Simulation summary

vdW-DF2 gives hexagonal ZnRu₃Mn₃P₄ (space group P-6m2, no. 187) a DOS within ~0.4 eV of EF of 0.756 states/eV per atom, a spin polarization P close to the Fermi level of -19.93 % and a largest single-site spin moment (m_max) of 2.294 μ_B.